r²SCAN+SOC gives LaPtCu4 in F-43m an average volume per atom of 15.3 Å3/atom.
r²SCAN+D3(BJ) gives SrCaSc4O8 in F-43m an average volume per atom of 13.6 Å3/atom.
DFT-HSE06 gives WTa2Ru5 in Fmm2 an average volume per atom of 14.7 Å3/atom.
DFT-PBEsol predicts that tetragonal Pd₅MgAs in #123 has an average volume per atom of 15.4 Å3/atom.